Computed values

## HgMg5SSe5 in Cm, no. 8
DFT-PBE results
remark: doubtful: it includes the strain energy of another functional's geometry
formation energy: -1.10 eV/atom

## β-tin(IV) nitride
DFT-r2SCAN results
formation energy: 0.21 eV/atom